First-principles data

We ran HSE on a Si atom (bonded to 4 C at 1.87 to 1.96 Å; 2.5 Å from the defect's centre; 0.7 Å into the 4H-SiC from the interface at the Si face (0001) of 4H-SiC) at interstitial H (charge +1; 1.1 Å into the amorphous SiO2 from the interface at the Si face (0001) of 4H-SiC) in a stack of nitrided SiO$_2$ on the (0001) and (000-1) faces of 4H-SiC (remark: one small model of the interface) and found that its intrinsic-atomic-orbital (IAO) charge of Si (ground state) is 1.05 e.
We ran HSE on a Si atom (bonded to 3 N at 1.70 to 1.77 Å and 1 Se at 2.30 Å; bonded to the added Se; 2.1 Å into the amorphous Si3N4 from the interface at the metal face (0001) of Al0.25Ga0.75N) at an N dangling bond (backed by two Si and one Al) with Se in place of the N (charge +2; 1.4 Å into the amorphous Si3N4 from the interface at the metal face (0001) of Al0.25Ga0.75N) in a stack of Si$_3$N$_4$/Al$_{0.25}$Ga$_{0.75}$N system (polar Al$_{0.25}$Ga$_{0.75}$N orientations) (remark: one small model of the interface; includes a wider rearrangement of the stack; its carriers may lie in a trap of the stack's own; a bond of the stack has broken) and found that its intrinsic-atomic-orbital (IAO) charge of Si (ground state) is 1.32 e.
When a Si atom (bonded to 1 O at 1.63 Å, 1 C at 1.86 Å and 2 Ge at 2.37 Å; bonded to the added C; 0.4 Å into the Si0.75Ge0.25 from the Si0.75Ge0.25/SiO2 interface at the channel's lower face) at a Si dangling bond (backed by two Ge and one O) with added CH3 (charge 0; 1.1 Å into the amorphous SiO2 from the Si0.75Ge0.25/SiO2 interface at the channel's lower face) in a stack of HfO$_2$/SiO$_2$/strained-Si$_{0.75}$Ge$_{0.25}$(001) stack (Si in-plane lattice parameter) is calculated with HSE (remark: one small model of the interface; the alloy is an ordered stand-in), the intrinsic-atomic-orbital (IAO) charge of Si (ground state) is 0.93 e.
When a Si atom (bonded to 3 O at 1.55 to 1.56 Å; 2.1 Å from the defect's centre; 5.4 Å into the amorphous SiO2 from the interface at the N face (000-1) of GaN) at an O vacancy (charge +2; 4.1 Å into the amorphous SiO2 from the interface at the N face (000-1) of GaN) in a stack of SiO$_2$/GaN system (polar GaN orientations) is calculated with HSE (remark: one small model of the interface), the intrinsic-atomic-orbital (IAO) charge of Si (ground state) is 1.88 e.
When a Si atom (bonded to 2 Ge at 2.40 to 2.41 Å and 1 Si at 2.49 Å; 2.0 Å from the defect's centre; 4.9 Å into the Si0.5Ge0.5 from the interface) at a Si vacancy (charge -1; spin moment 1 μB; 3.5 Å into the Si0.5Ge0.5 from the interface) in a stack of pseudomorphic Si0.5Ge0.5 on Si(001) is calculated with HSE (remark: one small model of the interface), the intrinsic-atomic-orbital (IAO) charge of Si (ground state) is 0.08 e.
When a Si atom (bonded to 1 O at 1.68 Å and 3 Si at 2.39 to 2.54 Å; 1.3 Å from the defect's centre; 0.4 Å into the Si from the Si/SiO2 interface at the channel's lower face) at an O vacancy (charge 0; 0.2 Å into the Si from the Si/SiO2 interface at the channel's lower face) in a stack of HfO$_2$/SiO$_2$ gate stack on Si(001) is calculated with HSE (remark: one small model of the interface), the intrinsic-atomic-orbital (IAO) charge of Si (ground state) is 0.54 e.
When a Si atom (bonded to 1 H at 1.45 Å and 3 O at 1.63 to 1.64 Å; bonded to the added H; 0.6 Å into the amorphous SiO2 from the interface) at interstitial H (charge -1; 1.5 Å into the amorphous SiO2 from the interface) in a stack of amorphous HfO2 on amorphous SiO2 is calculated with HSE (remark: one small model of the interface), the intrinsic-atomic-orbital (IAO) charge of Si (ground state) is 1.48 e.
When a Si atom (bonded to 3 O at 1.58 to 1.62 Å and 1 Cl at 2.00 Å; bonded to the added Cl; 4.2 Å into the amorphous SiO2 from the interface) at a Si dangling bond (backed by three O) with added Cl (charge 0; 4.6 Å into the amorphous SiO2 from the interface) in a stack of SiO$_2$ on strained Si$_{0.75}$Ge$_{0.25}$(110) lattice-matched in plane to Si is calculated with HSE (remark: one small model of the interface), the intrinsic-atomic-orbital (IAO) charge of Si (ground state) is 1.68 e.